[r2SCAN with independent particles and HSE06's gap] LiCuZrS3 (Cmcm): photovoltaic efficiency limit for an absorber thickness of 50 nm = 12.1 %